Relaxed structures from a DFT study of As on Si's site next to S on C's site in SiC (P63mc)

They can include metastable forms and reference structures, such as a clean host or a free molecule. Learned potentials proposed many of the starting structures, and made any amorphous part.

A periodic cell (AsC199SSi199, charge +1), relaxed in r2SCAN:
400
Lattice="15.3893 0 0 -7.6947 13.3275 0 0 0 20.1545" pbc="T T T"
Si 6.156 0 -0.001
Si 9.233 0 -0.001
Si 7.694 2.667 -0.001
Si 7.694 7.997 -0.001
Si -3.079 10.662 -0.001
Si 0 10.663 -0.001
Si 3.078 10.662 -0.001
C 6.156 0 1.887
C 9.233 0 1.887
C 1.542 2.664 1.878
C 4.621 2.668 1.88
C 7.694 2.667 1.887
C 10.768 2.668 1.88
C 13.847 2.664 1.878
C 0 5.335 1.878
C 3.086 5.336 1.871
C 6.157 5.332 1.887
C 9.232 5.332 1.887
C 12.303 5.336 1.871
C -4.619 7.997 1.887
C -1.543 8 1.88
C 1.543 8 1.88
C 4.618 7.997 1.887
C 7.694 7.997 1.888
C -6.156 10.66 1.887
C -3.079 10.662 1.887
C 0 10.663 1.887
C 3.078 10.662 1.887
C 6.156 10.66 1.887
C -4.616 13.323 1.88
C 4.616 13.323 1.88
C 7.694 13.318 1.871
Si 0 1.764 2.492
Si 3.087 1.772 2.5
Si 6.157 1.777 2.514
Si 9.232 1.777 2.514
Si 12.302 1.772 2.5
Si -1.55 4.449 2.492
Si 1.55 4.449 2.492
Si 4.618 4.444 2.511
Si 7.694 4.443 2.516
Si 10.771 4.444 2.511
Si -3.08 7.109 2.511
Si 0 7.119 2.5
Si 3.079 7.109 2.511
Si 6.156 7.109 2.517
Si 9.233 7.109 2.517
Si -4.618 9.773 2.516
Si -1.54 9.775 2.514
Si 1.539 9.775 2.514
Si 4.617 9.773 2.516
Si 7.694 9.773 2.517
Si -6.156 12.438 2.511
Si -3.078 12.438 2.514
Si 0 12.439 2.516
Si 3.077 12.438 2.514
Si 6.156 12.438 2.511
C 0 1.745 4.374
C 3.095 1.767 4.384
C 6.158 1.777 4.411
C 9.23 1.777 4.411
C 12.294 1.767 4.384
C 4.62 4.443 4.412
C 7.694 4.443 4.414
C 10.768 4.443 4.412
C -1.567 4.459 4.374
C 1.567 4.459 4.374
C -3.08 7.112 4.412
C 0 7.128 4.384
C 3.08 7.112 4.412
C 6.156 7.108 4.414
C 9.233 7.108 4.414
C -4.617 9.774 4.414
C -1.54 9.777 4.411
C 1.54 9.777 4.411
C 4.617 9.774 4.414
C 7.694 9.774 4.414
C -6.154 12.436 4.412
C -3.076 12.437 4.411
C 0 12.439 4.413
C 3.076 12.437 4.411
C 6.153 12.436 4.412
Si 3.081 0 5.025
Si 6.156 0 5.032
Si 9.233 0 5.032
Si 12.308 0 5.025
Si 1.545 2.662 4.969
Si 4.619 2.663 5.025
Si 7.694 2.665 5.032
Si 10.77 2.663 5.025
Si 13.844 2.662 4.969
Si 0 5.338 4.969
Si 3.083 5.334 5.023
Si 6.157 5.331 5.034
Si 9.232 5.331 5.034
Si 12.306 5.334 5.023
Si -4.618 7.998 5.034
Si -1.538 8 5.025
Si 1.537 8 5.025
Si 4.617 7.998 5.034
Si 7.694 7.997 5.035
Si -6.155 10.661 5.034
Si -3.078 10.662 5.032
Si 0 10.663 5.032
Si 3.077 10.662 5.032
Si 6.155 10.661 5.034
Si 7.694 13.322 5.023
As 0 3.554 6.746
C 0 0.005 6.933
C 6.157 -0.001 6.925
C 9.232 -0.001 6.925
C 1.657 2.598 6.891
C 13.732 2.598 6.891
C 4.63 2.663 6.924
C 7.694 2.665 6.925
C 10.759 2.663 6.924
C -3.074 5.329 6.933
C 3.074 5.329 6.933
C 6.156 5.332 6.928
C 9.233 5.332 6.928
C 0 5.467 6.891
C -4.617 7.997 6.928
C -1.544 8.01 6.924
C 1.543 8.01 6.924
C 4.617 7.997 6.928
C 7.694 7.997 6.927
C -6.156 10.662 6.928
C -3.077 10.663 6.925
C 0 10.664 6.925
C 3.077 10.663 6.925
C 6.156 10.662 6.928
C -4.608 13.318 6.924
C 4.608 13.318 6.924
Si 1.556 0.861 7.559
Si 4.621 0.886 7.553
Si 7.694 0.888 7.554
Si 10.767 0.886 7.553
Si 13.833 0.861 7.559
Si 3.11 3.553 7.559
Si 6.164 3.554 7.551
Si 9.225 3.554 7.551
Si 12.279 3.553 7.559
Si -1.554 6.248 7.559
Si 1.554 6.248 7.559
Si 4.62 6.222 7.556
Si 7.694 6.221 7.556
Si 10.769 6.222 7.556
Si -3.082 8.892 7.551
Si 0 8.891 7.553
Si 3.081 8.892 7.551
Si 6.157 8.884 7.556
Si 9.232 8.884 7.556
Si -4.613 11.544 7.551
Si 4.612 11.544 7.551
Si 7.694 11.546 7.556
Si -1.538 11.551 7.554
Si 1.538 11.551 7.554
S 0 3.554 9.42
C 1.553 0.859 9.465
C 4.621 0.886 9.455
C 7.694 0.889 9.453
C 10.768 0.886 9.455
C 13.836 0.859 9.465
C 3.111 3.557 9.465
C 6.166 3.556 9.452
C 9.223 3.556 9.452
C 12.278 3.557 9.465
C -1.558 6.247 9.465
C 1.558 6.247 9.465
C 4.618 6.221 9.455
C 7.694 6.221 9.453
C 10.771 6.221 9.455
C -3.085 8.893 9.452
C 0 8.89 9.455
C 3.085 8.893 9.452
C 6.157 8.884 9.453
C 9.232 8.884 9.453
C -4.614 11.541 9.452
C 4.613 11.541 9.452
C 7.694 11.549 9.455
C -1.539 11.551 9.453
C 1.539 11.551 9.453
Si 4.655 2.659 10.086
Si 7.694 2.663 10.079
Si 10.733 2.659 10.086
Si 3.093 5.34 10.096
Si 6.16 5.333 10.079
Si 9.229 5.333 10.079
Si 12.296 5.34 10.096
Si -1.553 8.034 10.086
Si 1.552 8.034 10.086
Si 4.62 8 10.079
Si 7.694 7.997 10.078
Si 10.768 8 10.079
Si -3.076 10.663 10.079
Si 0 10.669 10.079
Si 3.076 10.663 10.079
Si 6.155 10.657 10.079
Si 9.234 10.657 10.079
Si -4.592 13.297 10.086
Si -1.533 13.324 10.079
Si 1.533 13.324 10.079
Si 4.592 13.297 10.086
Si 7.694 13.31 10.096
Si 1.738 2.55 10.174
Si 13.651 2.551 10.174
Si 0 5.562 10.174
C 6.157 -0.001 11.969
C 9.232 -0.001 11.969
C 1.559 2.654 12.007
C 4.624 2.663 11.974
C 7.694 2.665 11.968
C 10.765 2.663 11.974
C 13.83 2.654 12.007
C 3.081 5.333 11.975
C 6.156 5.331 11.967
C 9.232 5.331 11.967
C 12.307 5.333 11.975
C 0 5.355 12.007
C -4.618 7.998 11.967
C -1.54 8.004 11.974
C 1.54 8.004 11.974
C 4.617 7.998 11.967
C 7.694 7.997 11.966
C -6.156 10.661 11.967
C -3.078 10.663 11.968
C 0 10.664 11.969
C 3.077 10.663 11.968
C 6.155 10.661 11.967
C -4.611 13.323 11.974
C 4.611 13.323 11.974
C 7.694 13.323 11.975
Si 0 1.761 12.616
Si 3.105 1.761 12.635
Si 6.163 1.774 12.606
Si 9.226 1.774 12.606
Si 12.283 1.761 12.635
Si 4.625 4.442 12.606
Si 7.694 4.442 12.6
Si 10.764 4.442 12.606
Si -1.553 4.451 12.616
Si 1.553 4.451 12.616
Si -3.082 7.115 12.606
Si 0 7.14 12.635
Si 3.081 7.115 12.606
Si 6.157 7.109 12.599
Si 9.232 7.109 12.599
Si -4.617 9.774 12.6
Si -1.54 9.782 12.606
Si 1.539 9.782 12.606
Si 4.616 9.774 12.6
Si 7.694 9.772 12.599
Si -6.152 12.432 12.606
Si -3.071 12.435 12.606
Si 0 12.439 12.602
Si 3.071 12.435 12.606
Si 6.151 12.432 12.606
C 0 1.777 14.499
C 3.085 1.773 14.511
C 6.158 1.776 14.497
C 9.231 1.776 14.497
C 12.304 1.773 14.511
C -1.54 4.443 14.499
C 1.539 4.443 14.499
C 4.618 4.442 14.496
C 7.694 4.442 14.493
C 10.771 4.442 14.496
C -3.078 7.11 14.496
C 0 7.117 14.511
C 3.077 7.11 14.496
C 6.155 7.108 14.492
C 9.233 7.108 14.492
C -4.616 9.774 14.493
C -1.539 9.776 14.497
C 1.539 9.776 14.497
C 4.616 9.774 14.493
C 7.694 9.774 14.492
C -6.155 12.439 14.496
C -3.076 12.438 14.497
C 0 12.439 14.495
C 3.075 12.438 14.497
C 6.154 12.439 14.496
Si 6.157 -0.001 15.122
Si 9.232 -0.001 15.122
Si 1.541 2.664 15.125
Si 4.624 2.666 15.127
Si 7.694 2.666 15.121
Si 10.765 2.666 15.127
Si 13.848 2.664 15.125
Si 0 5.334 15.125
Si 3.081 5.333 15.122
Si 6.158 5.332 15.119
Si 9.231 5.332 15.119
Si 12.307 5.333 15.122
Si -4.619 7.998 15.119
Si -1.543 8.003 15.127
Si 1.542 8.003 15.127
Si 4.618 7.998 15.119
Si 7.694 7.997 15.117
Si -6.156 10.66 15.119
Si -3.078 10.662 15.121
Si 0 10.664 15.122
Si 3.078 10.662 15.121
Si 6.155 10.66 15.119
Si -4.614 13.321 15.127
Si 4.613 13.321 15.127
Si 7.694 13.323 15.122
C 0 -0.001 17.005
C 6.156 0 17.007
C 9.233 0 17.007
C -1.54 2.665 17.006
C 1.539 2.665 17.006
C 4.619 2.666 17.009
C 7.694 2.666 17.006
C 10.77 2.666 17.009
C -3.079 5.332 17.005
C 0 5.332 17.006
C 3.079 5.332 17.005
C 6.157 5.332 17.004
C 9.232 5.332 17.004
C -4.618 7.998 17.004
C -1.541 7.999 17.009
C 1.54 7.999 17.009
C 4.617 7.998 17.004
C 7.694 7.997 17.004
C -6.156 10.661 17.004
C -3.078 10.662 17.006
C 0 10.663 17.007
C 3.078 10.662 17.006
C 6.155 10.661 17.004
C -4.616 13.325 17.009
C 4.616 13.325 17.009
Si 1.539 0.887 17.636
Si 4.618 0.888 17.638
Si 7.694 0.889 17.638
Si 10.771 0.888 17.638
Si 13.849 0.887 17.636
Si 0 3.554 17.636
Si 3.08 3.555 17.636
Si 6.158 3.556 17.638
Si 9.231 3.556 17.638
Si 12.309 3.555 17.636
Si -1.541 6.221 17.636
Si 1.54 6.221 17.636
Si 4.619 6.221 17.634
Si 7.694 6.221 17.636
Si 10.769 6.221 17.634
Si -3.081 8.886 17.638
Si 0 8.887 17.638
Si 3.08 8.886 17.638
Si 6.156 8.885 17.636
Si 9.232 8.885 17.636
Si -4.617 11.548 17.638
Si 4.617 11.548 17.638
Si 7.694 11.547 17.634
Si -1.539 11.551 17.638
Si 1.539 11.551 17.638
C 1.539 0.887 19.526
C 4.617 0.888 19.53
C 7.694 0.889 19.531
C 10.772 0.888 19.53
C 13.85 0.887 19.526
C 0 3.554 19.526
C 3.079 3.555 19.526
C 6.157 3.556 19.529
C 9.231 3.556 19.529
C 12.31 3.555 19.526
C -1.541 6.221 19.526
C 1.54 6.221 19.526
C 4.62 6.222 19.525
C 7.694 6.221 19.53
C 10.769 6.222 19.525
C -3.081 8.886 19.529
C 0 8.886 19.53
C 3.08 8.886 19.529
C 6.156 8.885 19.53
C 9.232 8.885 19.53
C -4.618 11.548 19.529
C 4.617 11.548 19.529
C 7.694 11.546 19.525
C -1.54 11.551 19.531
C 1.539 11.551 19.531
Si 1.54 2.665 20.146
Si 4.619 2.667 20.149
Si 10.77 2.667 20.149
Si 13.849 2.665 20.146
Si 0 5.333 20.146
Si 3.082 5.334 20.144
Si 12.306 5.334 20.144
Si -1.542 7.998 20.149
Si 1.541 7.998 20.149
Si -4.617 13.325 20.149
Si 4.616 13.325 20.149
Si 7.694 13.322 20.144
Si 6.157 5.332 20.152
Si 9.232 5.332 20.152
Si 4.618 7.997 20.152
Si 10.771 7.997 20.152
Si 6.156 10.661 20.152
Si 9.233 10.661 20.152
